DFT results

formula & symmetry & system & theory & remark & result \\
\hline
rutile TiO$_{2}$ & - & Co substitutional on Ti (Co$_\text{Ti}$), charge -2, spin 3/2, about D2h symmetry, nucleus: O with 2 Ti at 1.86 to 1.87 Å and 1 Co at 2.08 Å, 2.08 Å from the atom with the most spin, mean of 4 alike & DD-PBE0 on HSE06 geometries & - & isotropic part of the ¹⁷O hyperfine tensor -12.4 MHz; ¹⁷O dipolar hyperfine coupling T (A∥ = a$_{iso}$ + 2T) -2.39 MHz; ¹⁷O NQCC 1.33 MHz; N↑ − N↓ in the atom's Voronoi cell 0.040 electrons \\
monoclinic ZrO$_{2}$ & - & Tc substitutional on Zr (Tc$_\text{Zr}$), charge 0, spin 3/2, about C1 symmetry, nucleus: O with 1 Tc at 1.94 Å and 2 Zr at 2.07 to 2.18 Å, 1.94 Å from the atom with the most spin & DD-PBE0 on HSE06 geometries & - & isotropic part of the ¹⁷O hyperfine tensor -1.45 MHz; ¹⁷O dipolar hyperfine coupling T (A∥ = a$_{iso}$ + 2T) 3.57 MHz; ¹⁷O NQCC -3.13 MHz; N↑ − N↓ in the atom's Voronoi cell 0.119 electrons \\
α-quartz SiO2 & P3221 & S on O's site next to interstitial O, charge +1, spin 1/2, about C1 symmetry, nucleus: O with 1 S at 1.57 Å and 1 Si at 1.69 Å, 1.57 Å from the atom with the most spin & PBEsol on HSE06 geometries & - & isotropic part of the ¹⁷O hyperfine tensor -10.6 MHz; ¹⁷O dipolar hyperfine coupling T (A∥ = a$_{iso}$ + 2T) -38.0 MHz; ¹⁷O NQCC -7.87 MHz; N↑ − N↓ in the atom's Voronoi cell 0.215 electrons \\
ordered Hf$_{0.5}$Zr$_{0.5}$O$_{2}$ & Pc & W–Y complex (W$_\text{Hf}$–Y$_\text{Hf}$), polar orthorhombic phase, Hf and Zr in alternate (001) planes, charge 0, spin 1/2, about C1 symmetry, nucleus: O with 1 W at 2.07 Å, 2 Zr at 2.17 to 2.33 Å and 1 Hf at 2.29 Å, 2.07 Å from the atom with the most spin & HSE06 & - & isotropic part of the ¹⁷O hyperfine tensor 0.74 MHz; ¹⁷O dipolar hyperfine coupling T (A∥ = a$_{iso}$ + 2T) -4.95 MHz; ¹⁷O NQCC -2.16 MHz; asymmetry parameter η 0.71; N↑ − N↓ in the atom's Voronoi cell 0.039 electrons; integrated p spin density inside the atomic PAW sphere 0.011 electrons \\
monoclinic HfO2 & P21/c & In on Hf's site next to Zr on Hf's site, charge +1, spin 1, about C1 symmetry, nucleus: O with 3 Hf at 2.10 to 2.15 Å and 1 O at 2.32 Å, 5.05 Å from the atom with the most spin & r2SCAN on HSE06 geometries & in a test radical the isotropic part was over 25% off the all-electron value & isotropic part of the ¹⁷O hyperfine tensor -30.8 MHz; ¹⁷O dipolar hyperfine coupling T (A∥ = a$_{iso}$ + 2T) -26.2 MHz \\
HfSiO$_{4}$ & I4$_{1}$/amd & Fe substitutional on Hf (Fe$_\text{Hf}$), charge +1, spin 7/2, about C1 symmetry, nucleus: O with 1 Si at 1.69 Å and 1 Fe at 2.12 Å, 2.12 Å from the atom with the most spin & r2SCAN on HSE06 geometries & in a test radical the isotropic part was over 25% off the all-electron value & isotropic part of the ¹⁷O hyperfine tensor -24.7 MHz; ¹⁷O dipolar hyperfine coupling T (A∥ = a$_{iso}$ + 2T) -11.4 MHz \\
ZrSiO4 & I41/amd & N on O's site next to N on O's site, charge +1, spin 1/2, about C1 symmetry, nucleus: O with 1 Si at 1.62 Å and 2 Zr at 2.09 to 2.42 Å, 2.64 Å from the atom with the most spin & PBEsol on HSE06 geometries & a lower, rearranged state exists & isotropic part of the ¹⁷O hyperfine tensor -0.01 MHz; ¹⁷O dipolar hyperfine coupling T (A∥ = a$_{iso}$ + 2T) -5.92 MHz; ¹⁷O NQCC -2.78 MHz; N↑ − N↓ in the atom's Voronoi cell 0.037 electrons \\
bixbyite In2O3 & Ia-3 & Mg on In's site next to Mg on In's site, charge -1, spin 1/2, on the In site with 6 O at a mean 2.18 Å and the In site with 6 O at a mean 2.19 Å, about C1 symmetry, nucleus: O with 2 Mg at 2.10 to 2.26 Å and 1 In at 2.27 Å, with the most spin & PBEsol on HSE06 geometries & this charge is never the stable one & isotropic part of the ¹⁷O hyperfine tensor -26.5 MHz; ¹⁷O dipolar hyperfine coupling T (A∥ = a$_{iso}$ + 2T) -87.9 MHz; ¹⁷O NQCC -10.5 MHz; N↑ − N↓ in the atom's Voronoi cell 0.603 electrons \\
α-Al$_{2}$O$_{3}$ & R-3c & Mg–Zr complex (Mg$_\text{Al}$–Zr$_\text{Al}$), charge +1, spin 1/2, about C1 symmetry, nucleus: O with 3 Al at 1.86 to 1.95 Å and 1 Mg at 2.10 Å, 2.71 Å from the atom with the most spin & r2SCAN on HSE06 geometries & in a test radical the isotropic part was over 25% off the all-electron value & isotropic part of the ¹⁷O hyperfine tensor -4.03 MHz; ¹⁷O dipolar hyperfine coupling T (A∥ = a$_{iso}$ + 2T) -4.87 MHz \\
monoclinic Ga$_{2}$O$_{3}$ & - & Ca–In complex (Ca$_\text{Ga}$–In$_\text{Ga}$), charge +1, spin 1, on the Ga site with 6 O at a mean 2.00 Å and the Ga site with 6 O at a mean 2.00 Å, about C1 symmetry, nucleus: O with 2 Ga at 1.90 to 2.07 Å and 1 Ca at 2.31 Å, 3.67 Å from the atom with the most spin & r2SCAN on HSE06 geometries & in a test radical the isotropic part was over 25% off the all-electron value & isotropic part of the ¹⁷O hyperfine tensor -45.9 MHz; ¹⁷O dipolar hyperfine coupling T (A∥ = a$_{iso}$ + 2T) -53.9 MHz \\
hexagonal La$_{2}$O$_{3}$ & - & F–vacancy complex (F$_\text{O}$–V$_\text{O}$), charge -3, spin 1, on the O site with 6 La at a mean 2.73 Å and the O site with 4 La at a mean 2.39 Å, about C1 symmetry, nucleus: O with 4 La at 2.36 to 2.45 Å, 5.97 Å from the atom with the most spin & PBEsol on HSE06 geometries & the ground state is unsure & isotropic part of the ¹⁷O hyperfine tensor -2.78 MHz; ¹⁷O dipolar hyperfine coupling T (A∥ = a$_{iso}$ + 2T) -0.28 MHz; N↑ − N↓ in the atom's Voronoi cell 0.006 electrons \\
rutile SnO$_{2}$ & P4$_{2}$/mnm & Cr substitutional on Sn (Cr$_\text{Sn}$), charge -1, spin 3/2, about D2h symmetry, nucleus: O with 3 Sn at 2.06 Å, 3.81 Å from the atom with the most spin, mean of 4 alike & DD-PBE0 on HSE06 geometries & - & isotropic part of the ¹⁷O hyperfine tensor -1.03 MHz; ¹⁷O dipolar hyperfine coupling T (A∥ = a$_{iso}$ + 2T) -0.21 MHz; ¹⁷O NQCC 6.48 MHz; N↑ − N↓ in the atom's Voronoi cell 0.002 electrons \\
MgO & - & Re substitutional on Mg (Re$_\text{Mg}$), charge +2, spin 3/2, about Oh symmetry, nucleus: O with 1 Re at 2.04 Å and 5 Mg at 2.15 to 2.22 Å, 2.04 Å from the atom with the most spin, mean of 6 alike & HSE06 & - & isotropic part of the ¹⁷O hyperfine tensor -1.96 MHz; ¹⁷O dipolar hyperfine coupling T (A∥ = a$_{iso}$ + 2T) 3.29 MHz; ¹⁷O NQCC -3.12 MHz; asymmetry parameter η 0.00; N↑ − N↓ in the atom's Voronoi cell 0.116 electrons; s-orbital spin population in the atom's PAW sphere 0.001 electrons \\
cubic Y2O3 & Ia-3 & Ca on Y's site next to Ge on Y's site, charge +2, spin 1, on the Y site with 6 O at a mean 2.28 Å and the Y site with 6 O at a mean 2.28 Å, about C1 symmetry, nucleus: O with 2 Y at 2.24 to 2.29 Å and 1 Ca at 2.38 Å, with the most spin & PBEsol on HSE06 geometries & - & isotropic part of the ¹⁷O hyperfine tensor -11.3 MHz; ¹⁷O dipolar hyperfine coupling T (A∥ = a$_{iso}$ + 2T) -47.1 MHz; ¹⁷O NQCC -11.2 MHz; N↑ − N↓ in the atom's Voronoi cell 0.652 electrons \\
wurtzite ZnO & P63mc & Ag on Zn's site next to Mg on Zn's site, charge 0, spin 1/2, about C1 symmetry, nucleus: O with 3 Zn at 1.95 to 1.96 Å and 1 Ag at 2.23 Å, 2.23 Å from the atom with the most spin & PBEsol on HSE06 geometries & - & isotropic part of the ¹⁷O hyperfine tensor -18.4 MHz; ¹⁷O dipolar hyperfine coupling T (A∥ = a$_{iso}$ + 2T) -16.6 MHz; ¹⁷O NQCC -1.41 MHz; N↑ − N↓ in the atom's Voronoi cell 0.104 electrons \\
AlN & - & B–O complex (B$_\text{Al}$–O$_\text{N}$), charge 0, spin 1/2, about Cs symmetry, nucleus: O with 3 Al at 1.82 to 1.83 Å, part of the defect, 2.96 Å from the atom with the most spin & DD-PBE0 on HSE06 geometries & - & isotropic part of the ¹⁷O hyperfine tensor -0.31 MHz; ¹⁷O dipolar hyperfine coupling T (A∥ = a$_{iso}$ + 2T) -0.24 MHz; ¹⁷O NQCC 3.29 MHz; N↑ − N↓ in the atom's Voronoi cell 0.002 electrons \\
antiferrodistortive SrTiO$_{3}$ & - & Ni substitutional on Ti (Ni$_\text{Ti}$), charge -1, spin 1/2, about C1 symmetry, nucleus: O with 1 Ti at 1.84 Å, 1 Ni at 2.05 Å and 4 Sr at 2.66 to 2.76 Å, 2.05 Å from the atom with the most spin, mean of 2 alike & HSE06 & some of the distortion may be the host's own & isotropic part of the ¹⁷O hyperfine tensor -64.6 MHz; ¹⁷O dipolar hyperfine coupling T (A∥ = a$_{iso}$ + 2T) -11.5 MHz; ¹⁷O NQCC -1.52 MHz; asymmetry parameter η 0.07; N↑ − N↓ in the atom's Voronoi cell 0.066 electrons; s-orbital spin population in the atom's PAW sphere 0.008 electrons \\
hexagonal GeO$_{2}$ & - & Hf–vacancy complex (Hf$_\text{Ge}$–V$_\text{Ge}$), charge -1, spin 1/2, about C1 symmetry, nucleus: O with 1 O at 1.31 Å and 1 Hf at 2.57 Å, part of the defect and with the most spin & PBEsol on HSE06 geometries & - & isotropic part of the ¹⁷O hyperfine tensor -23.0 MHz; ¹⁷O dipolar hyperfine coupling T (A∥ = a$_{iso}$ + 2T) -101 MHz; ¹⁷O NQCC 16.1 MHz; N↑ − N↓ in the atom's Voronoi cell 0.595 electrons \\